First-principles data

formula & case & method & remark & result \\
\hline
amorphous InGaZnO4 & Zn atom (neighbours O at 1.97, 2.05, 2.05 and 2.09 Å; H at 1.72 Å; nearest metal In at 2.91 Å; 1.72 Å from the defect) at interstitial H (charge -1; as H on metal; nearest metals Zn at 1.7 Å, In at 1.8 Å, Zn at 2.8 Å, In at 2.8 Å and Ga at 2.9 Å) & HSE06 on r²SCAN geometries & such values missed their lab check; a learned potential made the glass; usually not the lowest form at this charge & C_Q(⁶⁷Zn) 21.1 MHz; quadrupole asymmetry parameter η 0.75 \\
Cl$_{2}$ adsorbed on dehydrated a-SiO$_{2}$ with strained, exposed Si sites and a free OH density of 1.4 nm⁻² & molecularly adsorbed at 0.69 per nm² & r²SCAN+rVV10 & one small patch, and a learned potential made the glass; the surface is metastable, as it has a lower form & adsorbate charge state from Bader charge analysis (net charge, electron gain negative) -0.05 e; vacuum energy level shift on adsorption 0.08 eV \\